When a vanadium dopant on a Si site adjacent to a missing C atom in 4H-SiC (4H polytype, charge +2, spin 1/2, on the hexagonal site of C and the quasi-cubic site of Si, about Cs symmetry, nucleus: Si with 4 C at 1.88 to 1.90 Å, 3.23 Å from the atom with the most spin, mean of 2 alike) is calculated with HSE06 (remark: the isotropic part lacks core polarization), the isotropic ²⁹Si hyperfine parameter A_iso is -11.8 MHz and the ²⁹Si dipolar hyperfine coupling T (A∥ = a_iso + 2T) is -0.88 MHz.

We ran HSE06 on a Bi-vacancy complex in diamond cubic Si (No. 227) (charge 0, spin 1/2, about Cs symmetry, nucleus: Si with 4 Si at 2.36 Å, 6.66 Å from the atom with the most spin) (remark: the ground state is unsure; may be spin-contaminated; rough, as it's sensitive to the k-mesh; the isotropic part lacks core polarization) and found that its isotropic ²⁹Si hyperfine parameter A_iso is 23.2 MHz and its ²⁹Si dipolar hyperfine coupling T (A∥ = a_iso + 2T) is 4.21 MHz.